Computed values

[r2SCAN meta-GGA] monoclinic Al4N3P (No. 8): incompressibility = 159 GPa
[HSE06 hybrid DFT] tetragonal ScCuAg2 (No. 99): calculated E_gap = 0.00 eV